DFT results

monoclinic HfO$_{2}$ [No. 14], W substitutional on Hf next to a Sc substitutional on Hf, charge +2, spin 1/2, about C1 symmetry, nucleus: Hf with 7 O at 2.04 to 2.25 Å, 2.25 Å from the atom with the most spin by PBEsol on HSE06 geometries (remark: the isotropic part lacks core polarization) → isotropic ¹⁷⁷Hf hyperfine coupling a -10.6 MHz, axial ¹⁷⁷Hf hyperfine coupling b (A∥ = a + 2b) -0.27 MHz